Computed values

When Mg2Pd6P (space group Immm) is calculated with r2SCAN, from the optical spectrum, the ω_p,intra is 3.82 eV.

We ran r2SCAN, from the optical spectrum on La5Se7 (space group C2/m) and found that its ω_p,intra is 1.76 eV.

When In3Se4 (space group P-43m) is calculated with r2SCAN+rVV10, from the optical spectrum, the ω_p,intra is 3.09 eV.

When AcNiZn2 (space group Pnma) is calculated with r2SCAN, from the optical spectrum, the ω_p,intra is 2.90 eV.

We ran r2SCAN, from the optical spectrum on IrAl3 (space group P6_3/mmc) (wavelength: 633, thickness: 10) and found that its ω_p,intra is 3.41 eV.

When YNiC2 (space group Amm2) is calculated with r2SCAN, from the optical spectrum, the ω_p,intra is 3.22 eV.

When Sc4P3S (space group Cmmm) is calculated with r2SCAN+rVV10, from the optical spectrum, the ω_p,intra is 4.14 eV.

We ran PBEsol, from the optical spectrum on Ga8Se (space group I4/mmm) (wavelength: 555, thickness: 200) and found that its ω_p,intra is 7.72 eV.

We ran r2SCAN, from the optical spectrum on hexagonal TaB2 and found that its ω_p,intra is 9.28 eV.

When ScRu2B3 (space group Cmcm) is calculated with r2SCAN, from the optical spectrum, the ω_p,intra is 2.27 eV.

When DyCuGa3 (space group I-4m2) is calculated with r2SCAN, from the optical spectrum, the ω_p,intra is 4.57 eV.

We ran r2SCAN, from the optical spectrum on PrPd2O4 (space group I4_1/a) and found that its ω_p,intra is 2.24 eV.

We ran r2SCAN, from the optical spectrum on Pr5Bi4Te (space group R-3m) and found that its ω_p,intra is 2.83 eV.

When Mo2C (space group P-31m) is calculated with r2SCAN+rVV10, from the optical spectrum, the ω_p,intra is 4.70 eV.

When Ti8C4N (space group R-3m) is calculated with r2SCAN, from the optical spectrum, the ω_p,intra is 2.38 eV.

We ran r2SCAN, from the optical spectrum on CuCr2S4 (space group Fd-3m) and found that its ω_p,intra is 1.71 eV.